Calculated properties

[transition-state theory on r2SCAN+rVV10] a-HfO2 slab with 6.7 surface OH per nm², reaction [C6H6N]* + GaCl3 → Cl* + [C6H6N]GaCl2 at a full inhibitor layer of aniline (bound by aniline + OH* → C6H6N* + H2O; 4.2 per nm²), less one molecule per cell,, A = 1.19 nm², P = 10 Pa (remark: not checked against measurements; from a constrained structure, not a true saddle; one patch of a glass that a learned potential made; with estimated vibrations): log10 of the attempt frequency for reaction from the adsorbed state in s⁻¹ at 250 °C = 13.1, decadic logarithm of the rate coefficient in s⁻¹ for reaction out of the adsorbed state at 250 °C = 6.9